{"compound": "Li3Na2SbO5", "space_group": "Cm, no. 8", "method": "AM05", "me* [m₀]": 0.45}
{"compound": "Y4ZnC2Bi", "space_group": "P-6m2", "method": "MACE-MPA-0 (machine-learned potential)", "bulk modulus [GPa]": 70}
{"compound": "Al3NiPt", "space_group": "P3m1, no. 156", "method": "HISS", "density of states within about 0.4 eV of the Fermi energy [states/eV per atom]": 0.166}
{"compound": "Zn3Au2", "space_group": "Fdd2, no. 43", "system": "(1 0 0) surface, 6.9 Å thin film", "method": "AM05", "work function [eV]": 4.57}
{"compound": "Ni7PdAu6Al2", "space_group": "C2", "method": "PBEsol", "ΔH_mix relative to Pd4Au3Al (I4/mmm) and Ni4Au3Al (I4/mmm) [meV/atom]": 8.737}
{"compound": "AlGaAsSb", "space_group": "Pmc2_1, no. 26", "system": "(1 1 0) surface, 14.4 Å thin film", "method": "BEEF-vdW", "remark": "doubtful: it includes the strain energy of another functional's geometry", "E_surf [J/m²]": 0.49}
{"compound": "BiLi9Sb2", "space_group": "Immm, no. 71", "system": "(0 0 1) surface, 20.8 Å thin film", "method": "LAK", "remark": "doubtful: it includes the strain energy of another functional's geometry", "E_surf [J/m²]": 0.49}
{"compound": "Ag2Ti", "space_group": "P6/mmm, no. 191", "system": "(10-11) surface, 6.7 Å thin film", "method": "r²SCAN", "nearest-neighbor distance averaged over all atoms [Å]": 2.629, "film thickness measured between the outermost atomic centers [Å]": 5.122, "separation of the closest pair of atoms [Å]": 2.435}
{"compound": "Cu2CaO3", "space_group": "Pmmn, no. 59", "system": "(1 0 0) surface, 8.1 Å thin film", "method": "SG4", "valence band maximum below the vacuum level [eV]": 4.04}
{"compound": "Au3Ni3Te8", "space_group": "R-3m, no. 166", "system": "In_Au center (6-fold site), 1 out of 6", "method": "HSE06", "energy of substitution [eV]": -0.60}
{"compound": "CoRhCaP2", "space_group": "I-4m2, no. 119", "system": "(1 0 0) surface, 3.9 Å thin film", "method": "optPBE-vdW", "calculated bandgap energy [eV]": 0.00}
{"compound": "PtPd4Cu4", "space_group": "I4/mmm", "method": "EAM (force field)", "bulk modulus [GPa]": 152}
{"compound": "Pd3Co4", "space_group": "Immm, no. 71", "system": "(0 1 0) surface, 8.8 Å thin film", "method": "MACE-MPA-0 (machine-learned potential)", "E_surf [J/m²]": 1.94}
{"compound": "NbHf3CN2", "space_group": "Imm2, no. 44", "system": "(0 1 0) surface, 9.0 Å thin film", "method": "GAM", "density of states within about 0.2 eV of the Fermi energy [states/eV per atom]": 0.537}
{"compound": "GaIn5P4Sb2", "space_group": "P3m1, no. 156", "system": "V_In^× center (site 3 of 5), 36-site supercell, all Δμ = 0 relative to the elemental phases", "method": "PBEsol", "E_f [eV]": 1.02}
{"compound": "CuAg2Mg", "space_group": "I4/mmm, no. 139", "system": "(1 0 0) surface, 8.0 Å thin film", "method": "EAM (force field)", "E_surf [J/m²]": 0.89}